[PBE] Cd3In in No. 166, (10-10) surface, t_film = 3.9 Å: E_vac − E_F = 3.83 eV
[LDA] beta-tin in No. 141, (1 0 0) surface, t_film = 14.8 Å: E_vac − E_F = 4.42 eV; vs expt.: work function = 4.4 eV ((100) face)